Computed values

[rev-vdW-DF2] an adlayer of Al(CH3) on Mo(111), 1.2 nm² cell: Bader net charge per adsorbed species (mean) at 10.0/nm² = 0.39 e, work function Φ at 10.8 nm⁻² = 3.96 eV, Bader net charge per adsorbed species (mean) at 10.8/nm² = 0.42 e
[rev-vdW-DF2] Si(ads) on Ti5Si3(0001), mixed Si–Ti termination, surface cell area 1.44 nm² (remark: the program warned about an electronic state): Bader net charge per adsorbed species (mean) at 6.3/nm² = -0.30 e, work function Φ at 16.7 nm⁻² = 4.63 eV, Bader net charge per adsorbed species (mean) at 16.7/nm² = -0.13 e